Simulation summary

CuScSi in P6̄2m, In_Si (next to 6 Cu and 3 Sc), 1 out of 9 by DFT (PBE) → energy of substitution 1.11 eV
Si2N2O in Cmc21, Ga substituting for Si, 1 in 12 by PET-OMat-S+D3(BJ) (machine-learned potential) → energy of substitution 3.14 eV
TiZr₂HfN₄ in R3m, C_N (next to 3 Hf and 3 Ti), 1 out of 16 by DFT (PBE) → energy of substitution 1.31 eV
MoW₃S₄Te₄ in Pm, P_S (site 2 of 4), 1 out of 8 by r2SCAN+D3(BJ) → energy of substitution 1.27 eV